With GGA-PBEsol, we obtain for α-sodium monouranate (strained +1.5% in shear between [010] and [100]) a softest optical mode frequency at q = 0 (negative if unstable) of 55.67 cm^-1, a direction-averaged optical dielectric constant of 3.833 and a n∞ (orientational average) of 1.958. With PET-MAD-S 1.6 (machine-learned potential), we obtain for ZrTaAg8 (space group C2/m) a softest optical mode frequency at q = 0 (negative if unstable) of 55.05 cm^-1. Calculations on Re3Ge (space group Pm-3n) with vdW-DF yield a softest optical mode frequency at q = 0 (negative if unstable) of -77.96 cm^-1. Calculations on VMnCoPt (space group Pmmm) with SevenNet-0 (machine-learned potential) (remark: doubtful: it relaxed to a cell whose proportions differ from the given one's by over 8%) yield a softest optical mode frequency at q = 0 (negative if unstable) of -96.87 cm^-1. Calculations on Sr4N2HBr (space group R-3m) with GGA-PBEsol yield a softest optical mode frequency at q = 0 (negative if unstable) of 43.27 cm^-1. With GGA-PBEsol, we obtain for HfTiSi2O8 (space group I-4m2) (in the unit cell of HfSnSi2O8) a softest optical mode frequency at q = 0 (negative if unstable) of 161.9 cm^-1, a direction-averaged optical dielectric constant of 4.974, a n∞ (orientational average) of 2.230 and a signed birefringence (nε − nω) of 0.060. With LDA, we obtain for hexagonal diamond silicon (space group P63/mmc) a softest optical mode frequency at q = 0 (negative if unstable) of 92.28 cm^-1. With GGA-PBEsol, we obtain for Au2AlFeO4 (space group R-3m) (remark: doubtful) a softest optical mode frequency at q = 0 (negative if unstable) of 59.87 cm^-1. With PET-OMat-S (machine-learned potential), we obtain for AuMnZrS4 (space group Imma) a softest optical mode frequency at q = 0 (negative if unstable) of 32.55 cm^-1. With HSE, we obtain for SrCa3Ir2Ag2N2 (space group Fmmm) a softest optical mode frequency at q = 0 (negative if unstable) of 29.17 cm^-1. With SevenNet-0+D3(BJ) (machine-learned potential), we obtain for Zr2PdS6 (space group P-1) (remark: doubtful: it relaxed to a cell whose proportions differ from the given one's by over 8%) a softest optical mode frequency at q = 0 (negative if unstable) of 70.28 cm^-1. Calculations on MnAl2GeO6 (space group R3) with MACE-MPA-0 (machine-learned potential) yield a softest optical mode frequency at q = 0 (negative if unstable) of 157.4 cm^-1. With HSE, we obtain for TiV2W (space group Immm) a softest optical mode frequency at q = 0 (negative if unstable) of 150.6 cm^-1. With rVV10, we obtain for PbZnTe2 (space group R3m) a softest optical mode frequency at q = 0 (negative if unstable) of 21.47 cm^-1. Calculations on Ag2HgSiSTe3 (space group Cm) with PET-MAD-S 1.6 (machine-learned potential) yield a softest optical mode frequency at q = 0 (negative if unstable) of 14.11 cm^-1. Calculations on Sr2YInTe4 (space group P2/m) with PET-OMat-S (machine-learned potential) yield a softest optical mode frequency at q = 0 (negative if unstable) of 40.67 cm^-1. With PET-OMat-S (machine-learned potential), we obtain for Lu5Cu4Al (space group P4/mmm) a softest optical mode frequency at q = 0 (negative if unstable) of 39.15 cm^-1. With PET-MAD-S 1.6 (machine-learned potential), we obtain for TaTiNb5Pd (space group Immm) a softest optical mode frequency at q = 0 (negative if unstable) of 103.0 cm^-1. Calculations on CoRh (space group P-3m1) with PET-OMat-S (machine-learned potential) yield a softest optical mode frequency at q = 0 (negative if unstable) of 104.5 cm^-1. Calculations on Au6PbBi (space group Pmm2) with PET-MAD-S 1.6 (machine-learned potential) (remark: doubtful: it relaxed to a cell whose proportions differ from the given one's by over 8%) yield a softest optical mode frequency at q = 0 (negative if unstable) of 15.43 cm^-1. With vdW-DF2, we obtain for MgRh2S4 (space group Fd-3m) a softest optical mode frequency at q = 0 (negative if unstable) of 118.2 cm^-1. With PET-OMat-S (machine-learned potential), we obtain for Li3CdSc8Ni4 (space group I4/mmm) a softest optical mode frequency at q = 0 (negative if unstable) of 53.91 cm^-1. With MACE-MPA-0 (machine-learned potential), we obtain for MoPt2Co (space group Cmcm) a softest optical mode frequency at q = 0 (negative if unstable) of 66.43 cm^-1. Calculations on YAuCu4 (space group F-43m) with r²SCAN yield a softest optical mode frequency at q = 0 (negative if unstable) of 89.57 cm^-1.